Simulation summary

orthorhombic NbBi3O7 (space group C2221, orthorhombic), neutral missing niobium atom, vs. pure elements, 44 atoms/cell; vdW-DF2 (remark: doubtful: it includes the strain energy of another functional's geometry); energy of formation 16.13 eV
cubic PtRhScMg (space group F-43m, cubic), neutral missing platinum atom, vs. pure elements, 32 atoms/cell; PBEsol; energy of formation 2.56 eV
rhombohedral In3Sc2N5 (space group R3m, rhombohedral), neutral missing scandium atom (site 2 of 2), vs. pure elements, 30 atoms/cell; MACE-MPA-0 (machine-learned potential); energy of formation 8.59 eV
cubic Ni4HfMg (space group F-43m, cubic), neutral missing nickel atom, vs. pure elements, 24 atoms/cell; r2SCAN; energy of formation 2.03 eV
tetragonal Rh5VSc2B2 (space group P4/mbm, tetragonal), neutral scandium-on-rhodium antisite (14-fold site), vs. pure elements, 40 atoms/cell; PBEsol; energy of formation 1.56 eV
triclinic Al3Ga2In2Sb7 (space group P1, triclinic), neutral gallium-on-indium antisite (site 1 of 2), vs. pure elements, 28 atoms/cell; MACE-MPA-0 (machine-learned potential); energy of formation -0.08 eV
hexagonal SnTi4SiN2 (space group P-6m2, hexagonal), neutral silicon-on-tin antisite, vs. pure elements, 32 atoms/cell; r²SCAN+SOC; energy of formation -0.37 eV
Mg5Pt6Ni (space group Immm), neutral Ni-on-Mg antisite (site 1 of 3), 36-atom cell, from the pure elements; PET-OMat-S (machine-learned potential); energy of formation 1.55 eV
ScNiSi3 (space group Cmmm), neutral Sc interstitial, 50-atom cell, from the pure elements; r²SCAN+rVV10; energy of formation 1.21 eV
monoclinic Zn2SeTe (space group Cm, monoclinic), neutral missing selenium atom (site 1 of 3), vs. pure elements, 36 atoms/cell; PBEsol; energy of formation 3.38 eV
tetragonal AuPt5Ca8 (space group I-4, tetragonal), neutral missing platinum atom (site 1 of 2), vs. pure elements, 28 atoms/cell; PET-OMat-S (machine-learned potential); energy of formation 1.29 eV
Ta2NiS6, neutral missing sulfur atom (next to 1 Ni) in a sheet, vs. pure elements, 27 atoms/cell; r2SCAN; energy of formation 2.38 eV
tetragonal Au6LaSi2 (space group P4/mmm, tetragonal), neutral native lanthanum interstitial, vs. pure elements, 36 atoms/cell; HSE06 (remark: doubtful: it includes the strain energy of another functional's geometry); energy of formation 2.27 eV
hexagonal SnZr3Te8 (space group P63mc, hexagonal), neutral argon at an interstitial site, vs. pure elements, 24 atoms/cell; HSE06 (remark: doubtful: it includes the strain energy of another functional's geometry); energy of formation 1.96 eV
cubic CdFrCl3 (space group Pm-3m, cubic), neutral native cadmium interstitial, vs. pure elements, 40 atoms/cell; r²SCAN+D3(BJ) (remark: doubtful); energy of formation 3.60 eV
Ca2Y2Au3 (space group R-3m), neutral Ca vacancy, 28-atom cell, from the pure elements; r2SCAN; energy of formation 1.93 eV
tetragonal Ga4AsSb3 (space group P-4m2, tetragonal), neutral copper at an interstitial site, vs. pure elements, 32 atoms/cell; PBEsol+D3(BJ) (remark: doubtful: it includes the strain energy of another functional's geometry); energy of formation 1.39 eV
FrTl2Cl3 (space group I4/mmm), neutral Cl vacancy (next to 1 Fr and 5 Tl), 30-atom cell, from the pure elements; LDA (remark: doubtful: it includes the strain energy of another functional's geometry); energy of formation 3.49 eV
Mo6PtGa (space group Pm-3), neutral Mo-on-Ga antisite, 32-atom cell, from the pure elements; r2SCAN; energy of formation 1.45 eV
tetragonal MnCs3I5 (space group I4/mcm, tetragonal), neutral missing cesium atom (11-fold site), vs. pure elements, 36 atoms/cell; MACE-MPA-0 (machine-learned potential); energy of formation 2.81 eV
CdSnBi2 (space group I-42d), neutral Cd vacancy, 32-atom cell, from the pure elements; r2SCAN; energy of formation 0.80 eV
Cu4In3AlO8 (space group C2/m), neutral O interstitial, 32-atom cell, from the pure elements; GAM (remark: doubtful: it includes the strain energy of another functional's geometry); energy of formation 0.48 eV
trigonal Al6Ga2Ru (space group P31m, trigonal), neutral aluminum-on-gallium antisite, vs. pure elements, 27 atoms/cell; PBEsol; energy of formation 0.27 eV
Ga6P2As3Sb (space group Pmm2), neutral P interstitial, 24-atom cell, from the pure elements; MACE-MPA-0+D3(BJ) (machine-learned potential); energy of formation 2.23 eV
rhombohedral In4ZnCdO8 (space group R3m, rhombohedral), neutral missing zinc atom, vs. pure elements, 56 atoms/cell; LDA (remark: doubtful: it includes the strain energy of another functional's geometry); energy of formation 5.69 eV
YSc3Zn8 (space group P3m1), neutral Y-on-Zn antisite (site 4 of 4), 36-atom cell, from the pure elements; PET-OMat-S (machine-learned potential); energy of formation 1.17 eV
triclinic Pb6SSeTe4 (space group P1, triclinic), neutral native sulfur interstitial, vs. pure elements, 36 atoms/cell; r2SCAN; energy of formation 0.68 eV
trigonal Ti6GeSi2 (space group P31m, trigonal), neutral missing titanium atom (4-fold site), vs. pure elements, 54 atoms/cell; r2SCAN; energy of formation 2.58 eV
ZrTiTe4 (space group P2/m), neutral Ti vacancy, 48-atom cell, from the pure elements; HSE06+D3(BJ) (remark: doubtful: it includes the strain energy of another functional's geometry); energy of formation 4.53 eV
triclinic NiSe2V2O10 (space group P-1, triclinic), neutral native nickel interstitial, vs. pure elements, 30 atoms/cell; r2SCAN; energy of formation 0.39 eV
hexagonal WSTe (space group P-6m2, hexagonal), neutral sulfur-on-tungsten antisite (next to 6 S), vs. pure elements, 24 atoms/cell; r2SCAN (remark: doubtful: it includes the strain energy of another functional's geometry); energy of formation 4.97 eV
hexagonal GaPt2Mg (space group P63/mmc, hexagonal), neutral missing magnesium atom, vs. pure elements, 32 atoms/cell; PBEsol (remark: doubtful); energy of formation 3.17 eV